Formula	Symmetry	Theory	Result
AlInLa2O6	P21/c	r2SCANh	theoretical Eg (direct) 5.97 eV; mass density 6.90 g/cm³; ΔE vs. competing phases 39 meV atom⁻¹
C3MgO6Ti6	P-31m	r2SCAN meta-GGA	mass density 4.27 g/cm³; ΔE vs. competing phases 75 meV atom⁻¹; cohesive energy Ec 6.68 eV/atom; total DOS at the Fermi energy 0.22 per eV per atom
Ge8MnMo7Si8	I4mm	r2SCAN meta-GGA	bulk elastic modulus 182 GPa
Ge2Si2Sn	I-4	HSE06 hybrid DFT	theoretical Eg (direct) 1.77 eV; theoretical Eg^SOC 0.96 eV